Calculated properties

Within HSE06, monoclinic molybdenum tetraphosphide (MoP4) (C2/c, #15) (r2SCAN-relaxed structure, a < c < b) (remark: its Fermi surface is small, so slight doping could change this greatly; this method found a gap on its coarse mesh, which may be false) is found to have a mean Fermi velocity of 2.40 ×10⁵ m/s.

NaCl-type yttrium bismuthide (r2SCAN-relaxed structure) was studied in HSE06 + Boltzmann transport with a constant mean free path (remark: not checked against measurements; without dispersion, so weakly bound layers or chains may lie too far apart), where its transverse orbital magnetoresistance Δρ/ρ (averaged over three axes, with field times mean free path at 100 T nm) equals 1.9 %, its transverse orbital magnetoresistance Δρ/ρ (averaged over three axes, with field times mean free path at 1000 T nm) equals 110 %, its longitudinal orbital magnetoresistance Δρ/ρ (averaged over three axes, with field times mean free path at 100 T nm) equals 0.12 % and its longitudinal orbital magnetoresistance Δρ/ρ (averaged over three axes, with field times mean free path at 1000 T nm) equals 1.6 %.

HNMe2 adsorbed on Mo(110), with half a layer of O in threefold hollows (2×1) (coverage 0.89 × 10¹⁴ cm⁻², molecular state) was studied in vdW-DF2 (remark: not checked against measurements), where its adsorption energy (negative if bound) equals -1.05 eV.

the decomposition of a surface-bound C6 chain to 2 CCC adsorbates on the (211) surface of iridium (chain-C6: a chain of bare carbon atoms) was studied in r2SCAN+rVV10//rev-vdW-DF2 (remark: not checked against measurements), where its reaction energy (each species adsorbed separately) equals -0.29 eV.